{"formula": "BaCaSb (barium calcium antimonide)", "sg": "P4/nmm, #129", "xc": "PET-OMat-S (machine-learned potential)", "ΔHf [eV per atom]": -0.86}
{"formula": "intermetallic YNi3Al2", "sg": "Cmmm, #65", "xc": "DFT (r2SCAN)", "ΔHf [eV per atom]": -0.59}
{"formula": "Ni6In2C (nickel indium carbide)", "sg": "Fm-3m, #225", "xc": "DFT (LDA)", "ΔHf [eV per atom]": -0.19}
{"formula": "corundum-type V2O3", "sg": "R-3c", "xc": "r2SCAN+D3(BJ)-ATM", "ΔHf [eV per atom]": -2.66, "measured": "formation enthalpy -1228 kJ/mol (298 K)"}
{"formula": "ordered LaPdZn0.5Hg0.5Ga2", "sg": "C222, #21", "xc": "r2SCAN+SOC", "ΔHf [eV per atom]": -0.69}
{"formula": "Mg2SnGeP4", "sg": "I-4", "xc": "DFT (r2SCAN)", "ΔHf [eV per atom]": -0.40}
{"formula": "intermetallic TaCuAl", "sg": "Imma, #74", "xc": "optB88-vdW", "remark": "doubtful: it includes the strain energy of another functional's geometry", "ΔHf [eV per atom]": -0.23}
{"formula": "MgCrH6 (magnesium chromium hydride)", "sg": "R-3, #148", "xc": "DFT-PBEsol", "ΔHf [eV per atom]": 0.20}
{"formula": "AgBiSTe", "sg": "R3m, #160", "xc": "DFT-PBEsol", "ΔHf [eV per atom]": -0.19}
{"formula": "BiPSe2I2", "sg": "Pm, #6", "xc": "N12", "remark": "doubtful: it includes the strain energy of another functional's geometry", "ΔHf [eV per atom]": -0.18}
{"formula": "ZrPdSi (zirconium palladium silicide)", "sg": "P-6m2, #187", "xc": "DFT-PBEsol", "ΔHf [eV per atom]": -0.95}
{"formula": "TiSTe", "sg": "P-6m2", "xc": "HSE06+D3(BJ)", "ΔHf [eV per atom]": -1.01}
{"formula": "intermetallic MgZrZn2", "sg": "Amm2, #38", "xc": "DFT (LDA)", "ΔHf [eV per atom]": -0.18}
{"formula": "intermetallic La4Hg3Ga", "sg": "R-3m, #166", "xc": "optB88-vdW", "remark": "doubtful: it includes the strain energy of another functional's geometry", "ΔHf [eV per atom]": -0.54}
{"formula": "LiRhS2", "sg": "P-3m1", "xc": "DFT-PBEsol", "ΔHf [eV per atom]": -0.89}
{"formula": "intermetallic Hf2MoRu", "sg": "P4/mmm, #123", "xc": "SevenNet-l3i5 (machine-learned potential)", "ΔHf [eV per atom]": -0.49}